DFT results

r2SCAN with semicore states run on low-density a-InGaZnO4 (ρ = 5.53 g/cm³), O atom (bonded to 1 In, 1 Ga and 1 Zn at 1.85 to 2.06 Å), non-defective cell, melt-quench realization 4 (remark: such values missed their lab check; a learned potential made the glass) finished: quadrupole coupling C_Q of ¹⁷O = 4.86 MHz
HSE06 run on alpha-quartz SiO2 (P3221), B on Si's site next to a vacancy of O, charge 0, spin 1/2, about C1 symmetry, nucleus: B with 3 O at 1.36 to 1.37 Å, part of the defect, 3.6 Å from the atom with the most spin (remark: in a test radical the isotropic part was over 25% off the all-electron value) finished: principal ¹¹B hyperfine value (smallest in size) = 1.02 MHz, principal ¹¹B hyperfine value (middle in size) = -1.53 MHz, principal ¹¹B hyperfine value (largest in size) = -1.60 MHz, core-polarization part of the isotropic ¹¹B hyperfine coupling = 0.16 MHz
r2SCAN+rVV10//rev-vdW-DF2 run on reaction TiI4* + Si* → TiI3* + SiI* on Si-terminated C54-TiSi2(111) precovered with 8.8 Si per nm², 1.36 nm² surface supercell (remark: the same calculation in rev-vdW-DF2 missed its lab check on clean surfaces' barriers) finished: activation barrier from the separately adsorbed reactants = 0.42 eV, energy of the transition state less that on the clean surface, both relative to the gas = 1.21 eV
r2SCAN+rVV10//rev-vdW-DF2 run on scission of surface-bound CCHCHC(CH)CHC into surface-bound CCHCHCCHC and CH on Ru(0001) (remark: not checked against measurements) finished: reaction energy (each species adsorbed separately) = -0.51 eV
r2SCAN + one-dimensional multiphonon theory with HSE06 coupling run on m-hafnium dioxide, Os dopant on a Hf site, overall spin moment 3 μB when the defect charge is +1, 2 μB when it is 0 (remark: the host also self-traps holes; other routes probably dominate; such values missed their lab check badly, and real capture can be far faster) finished: direct multiphonon capture cross-section at 300 K (hole capture at charge 0) = 2.7e-23 cm²
transition-state theory on optB88-vdW//r2SCAN+rVV10 run on clean molybdenum (110) surface, reaction MoO2Cl2 → MoOCl2* + O* at a full inhibitor layer of pyrrole (bound by pyrrole → C4H4N* + ½ H2; 4.6 per nm²), supercell area 1.54 nm², p_gas = 10 Pa (remark: not checked against measurements; from a constrained structure, not a true saddle; includes a rearrangement of the surface; the inhibitors move aside, over an unknown barrier; the top may be a constrained point on the way into the layer; with estimated vibrations) finished: log10 of the reverse rate constant in s⁻¹ (400 °C) = 3.4
rev-vdW-DF2//r2SCAN+rVV10 run on Si(100)-(2×1) passivated with one Cl per dimer atom (two per dimer), etch step (*Si)GeCl3 + Cl(g) → *Si• + GeCl4(g) (Cl• breaking the last Ge-Si back bond, from the Ge side; once the site has reacted with 2 Cl2; Ge in place of the reacting Si atom), surface unit cell of 1.18 nm² (remark: not checked against measurements; includes the strain of a crowded layer; without the halogen atom's spin-orbit coupling) finished: adsorption energy before reaction (negative if bound) = -0.48 eV, reaction energy (from the separated reactants to the separated products) = -3.55 eV
LAK + Landauer transport run on asymmetric 35.4° grain boundary (1 -4 1)/(-11 -4 5) (Σ27) in fcc Ir (remark: the same calculation in r2SCAN missed its lab check; a form of nearly equal energy has another resistance) finished: specific resistance = 0.649 fΩ m², mean electron reflection probability (incident from the (1 -4 1) grain) = 56.9 %, mean electron reflection probability (incident from the (-11 -4 5) grain) = 56.1 %, Landauer conductance per area = 0.8707 ×10¹⁵ S/m²